When the reaction GeH4(g) → GeH3* + H* (dissociative adsorption) at two bonded surface atoms (bare Si and bare Si) on otherwise H-terminated Si(110) (periodic surface cell, 1.25 nm²) is calculated with HSE06-D3(BJ)//r2SCAN+rVV10 with a ωB97M-V cluster correction (remark: not checked against measurements), the E_ads of the unreacted molecule (negative = bound) is -0.42 eV and the reaction energy relative to the separated reactants is -2.53 eV.
When the etch step (*O)2Si(OH)2 + HF(g) → (*O)2SiF(OH) + H2O(g) (HF replacing OH) on hydroxylated low-quartz SiO₂(0001) with 9.7 geminal Si-OH per nm² (1.44 nm^2 surface supercell) is calculated with ωB97M-V//r2SCAN+rVV10 (remark: not checked against measurements), the adsorption energy E_ads prior to reaction, with negative values for exothermic adsorption is -0.46 eV, the E_rxn, isolated reactants to isolated products is 0.00 eV, the minimum ΔE_rxn over the sites sampled (separated reactants → separated products) is -0.09 eV, the energy of reaction from the isolated reactants to the adsorbed products, without desorption is -0.47 eV and the desorption energy of the volatile product is 0.47 eV.